{"formula": "Rb₂NaTiF₆", "sg": "Immm, orthorhombic", "xc": "r2SCAN+U", "magnetisation μ_0M [T]": 0.076}
{"formula": "Ra2MgSb2", "sg": "Ibam", "xc": "r2SCAN+rVV10", "shortest Mg–Sb bond length [Å]": 2.89, "shortest Ra–Mg bond length [Å]": 3.63}
{"formula": "Sr2LaFe3O9", "sg": "P-3m1", "xc": "r2SCAN+U", "elastic constant C11 [GPa]": 311, "elastic constant C12 [GPa]": 107, "elastic constant C13 [GPa]": 99.2, "elastic constant C33 [GPa]": 316, "elastic constant C44 [GPa]": 91.0, "elastic constant C14 [GPa]": 8.8}
{"formula": "Sc₅Ge₄", "sg": "C2/m, monoclinic", "xc": "r²SCAN", "product of resistivity and electron mean free path along the least favourable axis [×10⁻¹⁶ Ω m²]": 55.3, "spin polarization of the current [%]": 0.0}